Simulation summary

When an O atom (neighbours Ga at 1.89 Å (which has 4 O), Zn at 2.07 Å (5 O), In at 2.21 Å (6 O), In at 2.34 Å (4 O); 3.55 Å from the defect) at an O vacancy holding one H (charge 0; as H on metal; the missing O was bonded to 1 In and 3 Zn; nearest metals Zn at 1.7 Å, In at 1.9 Å, Zn at 2.1 Å, Zn at 2.6 Å and Zn at 3.5 Å) in a-In–Ga–Zn–O with cation ratio In:Ga:Zn = 1:1:2 is calculated with r²SCAN (remark: a learned potential made the glass; it may ionize in a larger cell; this form is never the stable one in HSE06), the net s spin on the atom (in its PAW sphere) is 0.009 electrons and the net p spin on the atom (in its PAW sphere) is 0.050 electrons.
When a Zn atom (neighbours O at 1.92, 1.94, 2.01 and 2.07 Å; H at 1.83 Å; nearest metal Zn at 2.90 Å; 1.83 Å from the defect) at interstitial H (charge 0; as H on metal; nearest metals Zn at 1.8 Å, Ga at 2.2 Å, Zn at 2.4 Å, Zn at 2.6 Å and Ga at 2.7 Å) in a-InGaZnO4 (cooling rate 3 K/ps) is calculated with HSE06 on r2SCAN geometries (remark: a learned potential made the glass; this form is never the stable one in HSE06), the net s spin on the atom (in its PAW sphere) is -0.009 electrons, the net p spin on the atom (in its PAW sphere) is 0.002 electrons and the net d spin on the atom (in its PAW sphere) is 0.051 electrons.
We ran HSE06 on r2SCAN geometries on a Ga atom (neighbours O at 1.84, 1.86, 1.86 and 1.97 Å; nearest metal Ga at 2.85 Å; 4.83 Å from the defect) at an O vacancy (charge +1; the missing O was bonded to 3 Ga; nearest metals Ga at 1.8 Å, Ga at 2.1 Å, Ga at 2.6 Å, Ga at 3.1 Å and Ga at 3.1 Å) in a-Ga-Zn-O (cation ratio Ga:Zn = 5:1) (remark: a learned potential made the glass; this form is never the stable one in HSE06) and found that its net s spin on the atom (in its PAW sphere) is 0.001 electrons, its net p spin on the atom (in its PAW sphere) is 0.001 electrons and its net d spin on the atom (in its PAW sphere) is 0.001 electrons.
When a Zn atom (neighbours O at 1.92, 1.97, 2.01 and 2.06 Å; nearest metal Zn at 2.76 Å; 4.6 Å from the defect) at an O vacancy (charge +1; the missing O was bonded to 1 Ga and 2 Zn; nearest metals Ga at 1.7 Å, Zn at 1.9 Å, Zn at 2.0 Å, Ga at 3.1 Å and Zn at 3.2 Å) in amorphous Ga-Zn oxide (Ga:Zn = 1:5) is calculated with LAK on r2SCAN geometries (remark: a learned potential made the glass; this form is never the stable one in HSE06), the net s spin on the atom (in its PAW sphere) is 0.002 electrons, the net p spin on the atom (in its PAW sphere) is 0.003 electrons and the net d spin on the atom (in its PAW sphere) is 0.003 electrons.
We ran r²SCAN on a Zn atom (neighbours O at 1.91, 1.94 and 1.97 Å; nearest metal Ga at 2.91 Å; 1.96 Å from the defect) at an O vacancy (charge +1; the missing O was bonded to 2 Ga and 1 Zn; nearest metals Ga at 1.8 Å, Zn at 2.0 Å, Ga at 2.7 Å, Ga at 3.5 Å and Ga at 3.6 Å) in amorphous Ga-Zn oxide (Ga:Zn = 1:1) (remark: a learned potential made the glass; this form is never the stable one in HSE06) and found that its net s spin on the atom (in its PAW sphere) is 0.013 electrons, its net p spin on the atom (in its PAW sphere) is 0.019 electrons and its net d spin on the atom (in its PAW sphere) is 0.010 electrons.
When an H atom (neighbours Zn at 1.89 Å (which has 5 O), Zn at 2.18 Å (4 O); nearest O at 2.19 and 2.48 Å) with the most spin in its sphere at interstitial H (charge 0; as H on metal; nearest metals Zn at 1.9 Å, Zn at 2.2 Å, Zn at 2.7 Å, Zn at 2.7 Å and Zn at 2.9 Å) in amorphous In-Zn oxide (In:Zn = 1:3) is calculated with LAK on r2SCAN geometries (remark: a learned potential made the glass; this form is never the stable one in HSE06), the net s spin on the atom (in its PAW sphere) is 0.280 electrons.
When a Zn atom (neighbours O at 1.89, 1.96 and 1.98 Å; nearest metal In at 2.77 Å; 1.91 Å from the defect) with the most spin in its sphere at an O vacancy (charge +1; the missing O was bonded to 3 In and 1 Zn; nearest metals Zn at 1.9 Å, In at 2.1 Å, In at 2.6 Å, In at 2.6 Å and In at 3.2 Å) in a-In–Ga–Zn–O with cation ratio In:Ga:Zn = 2:1:3 is calculated with LAK on r2SCAN geometries (remark: a learned potential made the glass; it may ionize in a larger cell; this form is never the stable one in HSE06), the net s spin on the atom (in its PAW sphere) is 0.068 electrons, the net p spin on the atom (in its PAW sphere) is 0.068 electrons and the net d spin on the atom (in its PAW sphere) is 0.004 electrons.